MgScAlO4 in R3m, at 4 GPa by PBEsol -> lowest zone-centre optic mode frequency (negative when imaginary) 141.4 cm⁻¹
InSnTe2 in P4/mmm, -1% biaxial strain in the (001) plane by MACE-MPA-0 (machine-learned potential) -> lowest zone-centre optic mode frequency (negative when imaginary) 25.59 cm⁻¹